Computed values

crystal  space group  system  method  result
4H-SiC  -  Pt interstitial, 4H polytype, charge -1, spin 1/2, about C1 symmetry, nucleus: Si with 4 C at 1.87 to 1.90 Å and 1 Si at 2.54 Å, 2.54 Å from the atom with the most spin  HSE06  spin-up minus spin-down electron count in the atom's Voronoi cell 0.044 electrons; atomic s spin population ρs (PAW sphere) 0.003 electrons; d-orbital spin population in the atom's PAW sphere 0.012 electrons
alpha-Al2O3  -  substitutional C impurity at the O site complexed with a substitutional Y impurity at the Al site, charge +3, spin 1/2, about C1 symmetry, nucleus: O with 4 Al at 1.84 to 1.96 Å, 2.52 Å from the atom with the most spin  r2SCAN on HSE06 geometries  spin-up minus spin-down electron count in the atom's Voronoi cell 0.036 electrons
ordered Hf0.5Zr0.5O2  No. 7  substitutional C impurity at the O site complexed with a substitutional Sc impurity at the Hf site, polar orthorhombic phase, Hf and Zr in alternate (001) planes, charge +2, spin 1/2, on the O site with 1 Hf and 2 Zr at a mean 2.11 Å, about C1 symmetry, nucleus: Sc with 6 O at 2.04 to 2.17 Å and 1 C at 2.26 Å, part of the defect, 2.26 Å from the atom with the most spin  PBEsol on HSE06 geometries  spin-up minus spin-down electron count in the atom's Voronoi cell 0.088 electrons
HfSiO4  I41/amd  Ti on Hf's site next to interstitial H, charge 0, spin 1/2, about C1 symmetry, nucleus: Ti with 8 O at 2.03 to 2.33 Å, part of the defect and with the most spin  DD-PBE0 on HSE06 geometries  spin-up minus spin-down electron count in the atom's Voronoi cell 0.917 electrons